When ScGaN2 (scandium gallium nitride) in No. 123 (cell parameters taken from ScInN2) is calculated with GGA-PBE, the B_0 is 96 GPa.